Computed values

monoclinic ZrO2 (P21/c), F on O's site next to a vacancy of O, charge -1, on the O site with 4 Zr at 2.15 to 2.27 Å and the O site with 3 Zr at 2.05 to 2.16 Å / DFT-r2SCAN / atoms-in-molecules (AIM) charge of one zirconium atom 3.0 Å from the defect's center 2.66 e / atoms-in-molecules (AIM) charge of one oxygen atom 3.0 Å from the defect's center -1.30 e / atoms-in-molecules (AIM) charge of one oxygen atom 3.2 Å from the defect's center -1.37 e / atoms-in-molecules (AIM) charge of one oxygen atom 3.3 Å from the defect's center -1.31 e / atoms-in-molecules (AIM) charge of one zirconium atom 3.5 Å from the defect's center 2.65 e / atoms-in-molecules (AIM) charge of one zirconium atom 3.7 Å from the defect's center 2.33 e
HZO (Pc), interstitial H atom, polar orthorhombic phase, Hf and Zr in alternate (001) planes, charge -1, atom: Zr with 1 H at 1.95 Å and 7 O at 2.07 to 2.29 Å, 1.9 Å from the defect / DFT-r2SCAN / ground-state Bader charge of Zr 2.59 e / Zr Bader charge variation ΔQ with respect to the perfect lattice -0.08 e